Calculated properties

Within VASP (PBE), germanium (111) functionalized with a 2:1 mixed monolayer of hydrogen and CF<sub>3</sub> is found to have a grafting energy (ΔE<sub>graft</sub>) of 0.194 eV per site and an ionization potential of 5.20 eV. chalcopyrite CuAlS<sub>2</sub> (101) (space group I-42d) was studied in r²SCAN, where its χ (same functional as the slab calculation) equals 3.33 eV and its IP from the functional used for the slab equals 5.58 eV. hexagonal RaTh<sub>2</sub>Au<sub>2</sub>Si<sub>4</sub> (space group P-6m2) was studied in PBE, where its computed VBM–CBM gap equals 0.00 eV. Within r²SCAN, cubic ordered Na<sub>0.25</sub>Li<sub>0.75</sub>H (space group Pm-3m) is found to have a net magnetic moment μ of 0.00 Bohr magnetons per atom. Within BEEF-vdW, rhombohedral SmPdCu<sub>4</sub> (space group R3m) is found to have a heat of formation of -0.31 eV/atom. Within r²SCAN, USn2Sb (space group P4/mmm) is found to have a heat of formation of -0.27 eV/atom. Within r²SCAN, the (112) surface of Tm2AlSi2 (space group Immm) is found to have a WF of 3.77 eV. Within r²SCAN+rVV10, CsCe2As3 (space group P-3m1) is found to have a net magnetic moment μ of 0.00 Bohr magnetons per atom. Within r²SCAN+rVV10, monoclinic LiCuO<sub>2</sub> (space group C2/m) is found to have a computed minimum direct band gap of 1.12 eV. Within r²SCAN, Eu2OF2 (space group P-3m1) (face: (0 0 1)) is found to have an average surface energy γ<sub>avg</sub> of the Wulff particle of 0.47 J/m², an area fraction of the dominant facet family in the Wulff shape of 58 %, a flatness of the crystal's equilibrium form of 1.42, an elongation of the equilibrium crystal shape of 1, a sphericity of the Wulff shape of 0.87 and a formation energy at a particle size of 5 nm of -3.520 eV/atom. Within HSE06, with the vacuum from r²SCAN+rVV10, rhombohedral TlBO<sub>3</sub> (10-14) (space group R-3c) is found to have an ionization potential from the HSE06 hybrid functional of 7.91 eV and an E<sub>vac</sub> − E<sub>CBM</sub> (HSE06, most stable face) of 5.60 eV. Within r²SCAN, triclinic Rb<sub>6</sub>Na<sub>2</sub>Nb<sub>2</sub>O<sub>9</sub> (space group P-1) is found to have a density of 3.88 g/cm³ and a cohesive energy per atom of 4.52 eV/atom.